DFT results

V$_2$CrCo in P4/mmm, (110) face, 4.1 Å thick | r2SCAN meta-GGA (remark: doubtful) | density of states within about 0.2 eV of the Fermi level: 0.895 states/eV per atom | spin polarisation near the Fermi level: -17.43 % | largest spin moment on one atom: 2.483 μB
Ba2SeTe in Pmmn, (100) surface, 11.9 Å film | r2SCAN meta-GGA | electron affinity: 2.27 eV
Fe$_2$O$_3$ in R-3c, P$_{\mathrm{O}}$, 1/24 substitution | r2SCAN meta-GGA (remark: doubtful: the cells may be in different spin or electronic states, so their differences needn't come from the stated change) | net spin moment of the cell: 57 μB
MgTi$_2$Nb in P4/mmm, (110) face, 11.7 Å thick | DFT-LDA (remark: doubtful: it includes the strain energy of another functional's geometry) | surface energy: 1.84 J/m²